First-principles data

PBEsol+SOC predicts that ErAu4 (No. 87) has a density of states within about 0.2 eV of the Fermi energy of 1.480 states/eV per atom, a largest on-site spin moment of 2.434 μB and a largest orbital moment magnitude on any atom of 3.279 μB.

HSE12s gives the (110) surface of FePd2Zn (P4/mmm) (3.9 Å film) a density of states within about 0.2 eV of the Fermi energy of 0.348 states/eV per atom, a spin polarisation in the vicinity of the Fermi level of -20.18 % and a largest on-site spin moment of 3.636 μB.

MS-PBEl gives the Hf2Ni2Au (100) surface (No. 127) (3.5 Å thick) a density of states within about 0.2 eV of the Fermi energy of 0.774 states/eV per atom.

HSE12+SOC predicts that Sc3GeS2 (P-3m1) has a density of states within about 0.2 eV of the Fermi energy of 0.247 states/eV per atom.